Computed values

When the (010) surface of Na2LiRh3O6 [C2/m] (4.7 Å film) is calculated with PBE, the surface energy per unit area is 1.59 J m⁻². We ran MACE-MPA-0 (machine-learned potential) on Ru2Ni(11-20) [P-3m1] (3.9 Å thick film) and found that its surface energy per unit area is 2.51 J m⁻². When Pt2AuAg(010) [C2/m] (7.0 Å thick film) is calculated with PET-OMAD-S (machine-learned potential), the surface energy per unit area is 1.72 J m⁻². When PtNiGeSi(010) [Pmc21] (17.9 Å thick film) is calculated with PBEsol (remark: doubtful: it includes the strain energy of another functional's geometry), the surface energy per unit area is 2.14 J m⁻². When AgTlSe(010) [Pnma] (7.0 Å thick film) is calculated with PBE, the surface energy per unit area is 0.16 J m⁻². We ran PET-OMat-S (machine-learned potential) on the (110) surface of PtCu [P4mm] (3.9 Å film) and found that its surface energy per unit area is 1.82 J m⁻². When PbCl2-type barium diiodide(001) (10.8 Å thick film) is calculated with SevenNet-0+D3(BJ) (machine-learned potential), the surface energy per unit area is 0.27 J m⁻². When a (010) slab of LaYO3 (lanthanum yttriate) [P21/m] (3.8 Å thick film) is calculated with LDA (remark: doubtful: it includes the strain energy of another functional's geometry), the surface energy per unit area is 1.15 J m⁻². When the (010) surface of TiPdSi2 [Pmc21] (4.8 Å film) is calculated with PET-OMat-S (machine-learned potential), the surface energy per unit area is 1.28 J m⁻². We ran r2SCAN on the (010) surface of FeB4 [Pnnm] (5.3 Å film) (remark: doubtful: it includes the strain energy of another functional's geometry) and found that its surface energy per unit area is 3.95 J m⁻². When the (010) surface of Li2TaNbN4 [C2/m] (4.6 Å film) is calculated with LDA, the surface energy per unit area is 2.80 J m⁻². When the (001) surface of rock-salt SiC [Fm-3m] (8.1 Å film) is calculated with PBE+D3 (remark: doubtful: it includes the strain energy of another functional's geometry), the surface energy per unit area is 1.80 J m⁻². Measurements on SiC (hexagonal, P63mc) find a mean surface energy of 3 J/m².